Simulation summary

Q: What does transition-state theory on PBEsol give for an isolated Rh adatom at the B-type step (triangular microfacet) on Hf(0001) (remark: the same calculation in r2SCAN+rVV10 missed its lab check on barriers)?
A: The periphery-diffusion hopping rate per path along the foot of the step at 25 °C is 4.3e+10 s⁻¹.

Q: What does transition-state theory on PBEsol with r²SCAN+rVV10's prefactor give for a single adatom of Au at a step of type A (square microfacet) on Ir(111) (remark: the same calculation in r2SCAN+rVV10 missed its lab check on barriers)?
A: The periphery-diffusion hopping rate per path along the foot of the step at 25 °C is 1100 s⁻¹, the periphery-diffusion hopping rate per path along the foot of the step at 100 °C is 88000 s⁻¹, the periphery-diffusion hopping rate per path along the foot of the step at 250 °C is 1.3e+07 s⁻¹ and the periphery-diffusion hopping rate per path along the foot of the step at 400 °C is 2e+08 s⁻¹.

Q: What does transition-state theory on r²SCAN+rVV10 with PBEsol's prefactor give for a single adatom of Ag at a step of type A (square microfacet) on Ti(0001) (remark: this method missed its lab check on barriers)?
A: The periphery-diffusion hopping rate per path along the foot of the step at 25 °C is 6e+08 s⁻¹, the periphery-diffusion hopping rate per path along the foot of the step at 100 °C is 3e+09 s⁻¹, the periphery-diffusion hopping rate per path along the foot of the step at 250 °C is 1.9e+10 s⁻¹ and the periphery-diffusion hopping rate per path along the foot of the step at 400 °C is 5.4e+10 s⁻¹.

Q: What does transition-state theory on RPBE with PBEsol's prefactor give for an isolated Rh adatom at the B-type step (triangular microfacet) on Pt(111) (remark: the same calculation in r2SCAN+rVV10 missed its lab check on barriers; functionals disagree on its spin)?
A: The periphery-diffusion hopping rate per path along the foot of the step at 25 °C is 150000 s⁻¹, the periphery-diffusion hopping rate per path along the foot of the step at 100 °C is 3.9e+06 s⁻¹, the periphery-diffusion hopping rate per path along the foot of the step at 250 °C is 1.6e+08 s⁻¹ and the periphery-diffusion hopping rate per path along the foot of the step at 400 °C is 1.3e+09 s⁻¹.